Calculated properties

DFT (r2SCAN) gives the (010) surface of BaPbHgO2Br2 (Cm) (10.3 Å film) an ionisation energy of 5.45 eV.